crystal	symmetry	system	method	remark	result
ZrSi2	Cmcm	free-standing 0.99 nm thick (010) film, 6 atomic layers, both faces Si-terminated and cut 2.14 Å above the next Zr layer, 300 K, current along [100]	RPBE on rescaled r²SCAN geometries	not checked against measurements	ballistic electrical conductance per unit transverse length 11.5 G₀/nm; G_ballistic/A 0.893 ×10¹⁵ S/m²; area-normalized ballistic conductance relative to bulk 2.62; σ/σ_bulk (same constant τ) 1.66
reaction of [Sn(CH3N5)(OH)(H2O)2]⁺ with CH2N5⁻ in water yielding dissolved [Sn(CH2N5)(CH3N5)(OH)] plus 2 H2O	-	ligand, in any protonation state: 5-aminotetrazolate	ωB97M-V/C-PCM//B3LYP-D4 with no outer waters	the same calculation in ωB97M-V/SMD missed its lab check	binding constant expressed as log10 K at 25 °C 6.7
reaction AlH(N(CH3)2)2* → Al(N(CH3)2)2* + H* on Al-terminated Ni2Al3(10-11)	-	-	harmonic transition-state theory on r²SCAN+rVV10//rev-vdW-DF2	the same calculation in rev-vdW-DF2 missed its lab check on barriers	log10 k_fwd (s⁻¹) at 200 °C 3.1; log10 k_fwd (s⁻¹) at 300 °C 5.0; log10 k_fwd (s⁻¹) at 400 °C 6.2; log10 of the reverse reaction rate per site in s⁻¹ at unit coverages and 300 °C 7.2; log10 of the reactive sticking coefficient at 300 °C 0.0
amorphous MgAl2O4 with one added Ru atom	-	q = +1, cell-to-cell mean	HSE06 on r²SCAN geometries	not checked against measurements; a learned potential made the glass; a lower path may be missing	barrier to diffuse 10 Å from its lowest-energy site 2.21 eV
amorphous In-Ga-Zn oxide (In:Ga:Zn = 3:1:1)	-	O atom (bonded to 3 In and 1 Zn; 2.99 Å from the defect) at an O vacancy holding one H (charge +1; as H on metal; the missing O was bonded to 2 In and 1 Ga; nearest metals Ga at 1.8 Å, In at 2.1 Å, In at 2.6 Å, In at 3.2 Å and In at 3.7 Å)	r2SCAN	not checked against measurements; a learned potential made the glass; without the cell's charged background, about 0.2 eV higher per unit of positive charge; with the core hole its sign may differ	initial-state O 1s core-level binding energy shift relative to the O average in the defect-free film 0.18 eV; O 1s binding energy shift in the initial-state approximation, relative to the same atom without the defect 0.23 eV
Ge(110), with one H on each top Ge atom	-	etch step (*Ge)(*GeH)2Ge(OH) + HF(g) → (*GeH)2GeF(OH) + *GeH (HF breaking the Ge-Ge back bond), 1.36 nm² cell	r²SCAN+rVV10	so low a frequency is only rough	lower limit on the imaginary-mode frequency νi at the saddle point 114 cm-1
NbSi2	P6222	Cr migration by the vacancy mechanism, on Nb's site, paired with a vacancy of Nb	r2SCAN	not checked against measurements; an upper bound; activation energies built on it missed their lab check	energy barrier for migration parallel to [010] 4.94 eV; upper bound on the 3D migration barrier 5.02 eV; E_saddle,max (solute hops) − E_min (solute–vacancy pair) 4.62 eV
Ta(CH3)(NH3)Cl2* decomposition to Ta(CH3)Cl2* and NH3* over the N-terminated (10-11) facet of epsilon-TaN	-	-	RPBE//rev-vdW-DF2	no saddle was found on the path	Ea along the proposed path (from the adsorbed reactant) 0.56 eV
single H atom adsorbed on Nb(110)	-	-	RPBE	the same calculation in r2SCAN+rVV10 missed its lab check on barriers	adatom migration barrier for hopping in the most favourable direction 0.252 eV
1T-CdBr2 bilayer in the AA (AbC AbC) configuration	-	stacking sequence read from the bottom up, capital letters denote anions	rev-vdW-DF2 with spin-orbit coupling	not checked against measurements	VBM at Γ relative to the vacuum level above -7.150 eV; share of the VBM partial charge density in layer 1 from the bottom 50 %; share of the VBM partial charge density in layer 2 from the bottom 50 %; CBM at Γ vs. vacuum (top surface) -4.400 eV; fraction of the CBM state localized on layer 1 from the bottom 50 %; fraction of the CBM state localized on layer 2 from the bottom 50 %
gaseous Hf(CF3)(NMe2)3⁻	-	doublet, anion of: tris(dimethylamido)(trifluoromethyl)hafnium	ωB97X-D3(BJ)	the ion is at best metastable	maximum N-Hf-N angle 126 deg
TMS-functionalized α-cristobalite SiO2(101) with 2.4 O-TMS and 2.4 OH per nm²	-	C atom (in a molecule with no bond to the surface; bonded to 3 H and C; one of 4 alike) of intact adsorbed Hf(NEtMe)4, surface coverage 0.61 nm⁻²	PBEsol ΔSCF on r²SCAN+rVV10 geometries	not checked against measurements; one of several forms of this termination	C 1s binding energy shift relative to C bonded to 3 H and one C in gas-phase Hf(NEtMe)4 -0.83 eV
pristine NiSi(010) in the Pnma setting with b as the smallest lattice parameter	-	surface Ni atom (bonded to 6 Si, and to Hf of the adsorbate; 1.3 Å below the adsorbate-free surface's top heavy atom; one of 2 alike) beside reacted HfI4 (split into HfI2 (on Ni and Si), I (on Ni) and I (on Si)), surface coverage 0.89 nm⁻²	PBEsol ΔSCF on r²SCAN+rVV10 geometries	its lab check passed, but had no case like this; the thin slab distorts; the surface is metastable, as it has a lower form; its calibration, in a metal, may not carry over; other products may be lower	Ni 2p3/2 binding energy (referenced to the Fermi level, calibrated to one measured line) 853.14 eV
HfO2 on InGaZn4O7 (both amorphous)	-	Hf atom (bonded to 7 O at 1.96 to 2.43 Å; 1.9 Å from the defect's centre; 4.8 Å into the amorphous HfO2 from the interface) at an O vacancy (charge +2; 3.7 Å into the amorphous HfO2 from the interface) in a stack	r²SCAN ΔSCF on HSE06 geometries	atoms' shifts narrowly missed their lab check; one small model of the interface; includes a wider rearrangement of the stack; atoms move off their sites; the defect has rebonded away from its first site; the frozen core made Hf's shifts 21% too large in test molecules	Hf 4f binding energy shift with respect to the same atom without the defect 0.45 eV
WF6 adsorbed on the bare a-Al2O3 surface (a = amorphous)	-	coverage 0.90 per nm², reacted: split into WF5 (on Al and O) and F (on Al), 1 W-F bond opened	ωB97M-V//r²SCAN+rVV10	not checked against measurements; one small patch, and a learned potential made the glass; other products may be lower	adsorption energy of the reacted state relative to the gas-phase molecule (negative if exothermic) -3.22 eV
a-In-Zn-O (cation ratio In:Zn = 2:1)	-	O atom (bonded to 3 In; to 4 In without the defect; 2.74 Å from the defect) at an O vacancy (charge 0; the missing O was bonded to 3 In; nearest metals In at 1.3 Å, In at 1.7 Å, In at 3.4 Å, Zn at 3.5 Å and In at 3.5 Å)	LAK on r²SCAN geometries	such values missed their lab check; a learned potential made the glass; the structure isn't a minimum in HSE06; it may ionize in a larger cell; includes a lasting rearrangement of the glass	¹⁷O quadrupolar coupling constant C_Q 4.58 MHz